amorphous multicomponent oxide with In, Ga and Zn cations in a mole ratio of 5:1:6, Zn atom (bonded to 3 O; to 4 O without the defect; 3.39 Å from the defect) at an O vacancy holding one H (charge -1; as H on metal; the missing O was bonded to 1 In, 1 Ga and 2 Zn; nearest metals Zn at 1.9 Å, Ga at 1.9 Å, In at 2.2 Å, Zn at 2.3 Å and Zn at 3.4 Å) by HSE06 on r²SCAN geometries (remark: such values missed their lab check; a learned potential made the glass; it may ionize in a larger cell; metals trap two of the electrons, and in HSE06 such forms are almost never as stable as charge +1) -> C_Q (e²qQ/h) of ⁶⁷Zn 11.0 MHz
low-density amorphous InGaZnO4 (4.75 g/cm³), Zn atom (bonded to 4 O; 2.89 Å from the defect) at interstitial H (charge -1; as a hydroxyl; nearest metals Zn at 2.3 Å, In at 2.6 Å, In at 2.7 Å, In at 2.8 Å and Ga at 2.9 Å) by DFT (r2SCAN) (remark: such values missed their lab check; a learned potential made the glass; metals trap two of the electrons, and in HSE06 such forms are almost never as stable as charge +1; includes a lasting rearrangement of the glass) -> C_Q (e²qQ/h) of ⁶⁷Zn -18.3 MHz, quadrupolar asymmetry parameter ηQ 0.52
indium zinc oxide (amorphous, 1 In per 5 Zn), Zn atom (bonded to 4 O; 3.95 Å from the defect) at interstitial H (charge -1; as H on metal; nearest metals Zn at 1.7 Å, Zn at 1.9 Å, In at 2.5 Å, Zn at 2.6 Å and Zn at 2.7 Å) by DFT (r2SCAN) (remark: such values missed their lab check; a learned potential made the glass; usually not the lowest form at this charge; the sign means little, as η is near 1) -> C_Q (e²qQ/h) of ⁶⁷Zn 28.3 MHz, quadrupolar asymmetry parameter ηQ 0.92
indium zinc oxide (amorphous, 1 In per 3 Zn), Zn atom (neighbours O at 1.94, 1.97, 1.99 and 2.09 Å; nearest metal Zn at 2.94 Å; 2.28 Å from the defect) at interstitial H (charge +1; as a hydroxyl; nearest metals Zn at 2.3 Å, Zn at 2.3 Å, Zn at 2.5 Å, Zn at 2.5 Å and In at 2.6 Å) by HSE06 on r²SCAN geometries (remark: such values missed their lab check; a learned potential made the glass) -> C_Q (e²qQ/h) of ⁶⁷Zn 20.3 MHz, quadrupolar asymmetry parameter ηQ 0.67
amorphous multicomponent oxide with In, Ga and Zn cations in a mole ratio of 1:1:4, Zn atom (bonded to 4 O; 2.50 Å from the defect) at an O vacancy holding two H (charge +2; as one H on metal and a hydroxyl; the missing O was bonded to 1 In and 3 Zn; nearest metals Zn at 1.9 Å, Zn at 2.0 Å, Zn at 2.4 Å, In at 2.6 Å and Ga at 3.1 Å) by LAK on r²SCAN geometries (remark: such values missed their lab check; a learned potential made the glass) -> C_Q (e²qQ/h) of ⁶⁷Zn -20.2 MHz
amorphous In-Zn oxide (In:Zn = 1:2), Zn atom (bonded to 4 O; 3.46 Å from the defect) at interstitial H (charge +1; as a hydroxyl; nearest metals Zn at 2.3 Å, Zn at 2.4 Å, In at 2.4 Å, Zn at 2.4 Å and In at 2.8 Å) by HSE06 on r²SCAN geometries (remark: such values missed their lab check; a learned potential made the glass) -> C_Q (e²qQ/h) of ⁶⁷Zn 33.6 MHz
amorphous multicomponent oxide with In, Ga and Zn cations in a mole ratio of 2:1:2, Zn atom (bonded to 4 O; 3.35 Å from the defect) at an O vacancy (charge 0; the missing O was bonded to 1 In, 1 Ga and 1 Zn; nearest metals Ga at 1.5 Å, Zn at 1.6 Å, In at 2.2 Å, Zn at 3.3 Å and Zn at 3.4 Å) by DFT (r2SCAN) (remark: such values missed their lab check; a learned potential made the glass) -> C_Q (e²qQ/h) of ⁶⁷Zn -40.8 MHz, quadrupolar asymmetry parameter ηQ 0.46
amorphous multicomponent oxide with In, Ga and Zn cations in a mole ratio of 1:1:2, Zn atom (bonded to 5 O; to 4 O without the defect; 4.00 Å from the defect) at an O vacancy holding one H (charge -1; as H on metal; the missing O was bonded to 1 In, 1 Ga and 2 Zn; nearest metals In at 1.7 Å, In at 2.1 Å, Zn at 2.2 Å, Ga at 2.7 Å and Zn at 3.2 Å) by DFT (r2SCAN) (remark: such values missed their lab check; a learned potential made the glass; metals trap two of the electrons, and in HSE06 such forms are almost never as stable as charge +1; includes a lasting rearrangement of the glass) -> C_Q (e²qQ/h) of ⁶⁷Zn 33.7 MHz, quadrupolar asymmetry parameter ηQ 0.88
indium zinc oxide (amorphous, 2 In per 1 Zn), Zn atom (bonded to 4 O; to 5 O without the defect; 3.32 Å from the defect) at an O vacancy holding one H (charge +1; as H on metal; the missing O was bonded to 3 In and 1 Zn; nearest metals Zn at 2.2 Å, In at 2.2 Å, In at 2.3 Å, In at 2.3 Å and Zn at 3.4 Å) by DFT (r2SCAN) (remark: such values missed their lab check; a learned potential made the glass; the sign means little, as η is near 1) -> C_Q (e²qQ/h) of ⁶⁷Zn 14.5 MHz, quadrupolar asymmetry parameter ηQ 0.94
amorphous multicomponent oxide with In, Ga and Zn cations in a mole ratio of 4:1:1, Zn atom (bonded to 4 O at 1.93 to 2.14 Å), defect-free, melt-quenched sample 1 by r²SCAN with semicore states (remark: such values missed their lab check; a learned potential made the glass) -> C_Q (e²qQ/h) of ⁶⁷Zn 25.0 MHz